DFT results

DD-r2SCANH gives AlB2N2P in I-4m2 (at a pressure of 20 GPa) a theoretical band-gap energy of 1.95 eV.
HSE06 gives LaCoH6 (lanthanum cobalt hydride) in R-3m (biaxially strained by -1% in the (0001) plane) a theoretical band-gap energy of 3.12 eV.
GW (G0W0@r2SCAN) predicts that InVO4 (indium vanadate) in Cmcm (shear strain of +1.5% between the [010] and [001] directions) has a theoretical band-gap energy of 5.38 eV.
PBEsol+D3 predicts that As2Se3 (arsenic selenide) in P-3m1 (at a pressure of 4 GPa) (remark: doubtful: the gap is so narrow that the bands may be crossed or inverted) has a theoretical band-gap energy of 0.07 eV. When As2Se3 (amorphous) at ambient pressure is measured, the optical gap is 1.8 eV (approximate).
HSE06 gives intermetallic Ta4Rh3Au5 in Cm a theoretical band-gap energy of 0.00 eV.
SOGGA gives diamond-cubic Ge in Fd-3m (remark: doubtful: the gap is so narrow that the bands may be crossed or inverted) a theoretical band-gap energy of 0.12 eV.
r2SCAN+SOC predicts that Hf2AlSi2 (hafnium aluminum silicide) in Immm (biaxially strained by -1.6% in the (010) plane) has a theoretical band-gap energy of 0.00 eV.
r2SCAN0+SOC gives K2CaSn2S4 in C2/m (+2.4% biaxial strain in the (100) plane) a theoretical band-gap energy of 2.32 eV.
MS1 gives Sn3Pb3Si2 (tin lead silicide) in P3m1 (biaxially strained by +1% in the (0001) plane) a theoretical band-gap energy of 0.00 eV.
evGW0@r2SCAN gives NaIrS2 (sodium iridium sulfide) in R3m a theoretical band-gap energy of 1.78 eV.
HSEsol predicts that YAuO2 (yttrium gold oxide) in R-3m has a theoretical band-gap energy of 3.57 eV.
HSE06 predicts that Cs2BaZn2Se3S in Cm has a theoretical band-gap energy of 2.59 eV.